Computed values

[HSE06 with spin-orbit coupling where it matters, at 300 K] Zn4Se3S in R3m: density of states effective mass of holes calculated with the HSE06 hybrid functional = 0.64 m_e
[r2SCAN+rVV10] tetragonal Ni3P(110)/hexagonal TaSi2(0001): work of separation W_sep = 3.72 J m-2, closest atomic contact across the interface = 2.17 Å, Φ(Ni3P) − Φ(TaSi2) = 0.593 eV
[r2SCAN+rVV10] orthorhombic Pt3Ge2(001)/cubic PbS(111) (remark: this method failed a lab check: work of separation): work of separation W_sep = 0.846 J m-2
[r2SCAN+rVV10] Pnnm NiSb2(110) on R-3 SbI3(01-12): closest atomic contact across the interface = 2.55 Å, interface dipole potential = -0.226 eV
[r2SCAN+rVV10 with HSE06 band edges] rhombohedral GeTe(11-20)/cubic BaZrO3(110) heterointerface, lattice match 2: valence-band edge of GeTe above that of BaZrO3 = 3.79 eV, conduction-band edge of GeTe above that of BaZrO3 = -0.186 eV
[r2SCAN+rVV10 with HSE06 band edges] α-CaF2(110)/cubic Y2O3(110) heterointerface: valence-band edge of CaF2 above that of Y2O3 = -2.95 eV, conduction-band edge of CaF2 above that of Y2O3 = 0.865 eV
[r2SCAN] amorphous SiO2/HfO2 with a mixed-oxide dipole layer (75% La, 25% Ge) (remark: a learned potential made the glass): gate threshold voltage shift = -0.543 V, thickness added by the inserted layer = 2.84 Å, per-cation energy referenced to the corresponding crystalline oxide = -0.444 eV
[r2SCAN+rVV10] H-phase Ti2AlN(10-10)/monoclinic CaTiSiO5(100) (remark: this method failed a lab check: work of separation): work of separation W_sep = 0.906 J m-2
[r2SCAN+rVV10] inverse perovskite Ti3InN(100)/cubic GeTe(100) (remark: this method failed a lab check: work of separation): work of separation W_sep = 1.94 J m-2
[r2SCAN+rVV10] P212121 BaGeO3(001) on Fm-3m MgO(100): work of separation W_sep = 0.665 J m-2, closest atomic contact across the interface = 2.22 Å, interface dipole potential = -1.74 eV
[r2SCAN+rVV10 with HSE06 band edges] M-GdNbO4(22-1)/trigonal CaMg2As2(0001) heterointerface, lattice match 2 (remark: 4f levels left out): valence-band edge of GdNbO4 above that of CaMg2As2 = -3.77 eV, conduction-band edge of GdNbO4 above that of CaMg2As2 = -0.421 eV
[r2SCAN+rVV10 with HSE06 band edges] rhombohedral Ba2NF(10-14)/tetragonal BiOCl(001) heterointerface: valence-band edge of Ba2NF above that of BiOCl = 3.53 eV, conduction-band edge of Ba2NF above that of BiOCl = 2.00 eV